Computed values

crystal, method, remark, result
O vacancy in a-InGaZnO4 (quench rate 3 K/ps), r2SCAN, "a learned potential made the glass; not checked against measurements; the RPA puts such levels lower in energy; leaves out sites that trap nothing; some of its traps are shallow in r2SCAN, and may ionise in a larger cell", "standard deviation of the (+2/0) charge transition level over sites 0.42 eV; standard deviation over sites of the transition level ε(+2/0), including any exothermic hop at each charge 0.33 eV; standard deviation over sites of the +2/0 transition level, both charges at one site 0.37 eV"
H-occupied O vacancy in amorphous In-Zn oxide with In:Zn = 1:3, HSE06 (relaxed in HSE06), "a learned potential made the glass; not checked against measurements; the RPA puts such levels lower in energy; some of its traps are shallow in r2SCAN, and may ionise in a larger cell", "standard deviation of the (+1/-1) charge transition level over sites 0.25 eV; standard deviation over sites of the transition level ε(+1/-1), including any exothermic hop at each charge 0.26 eV"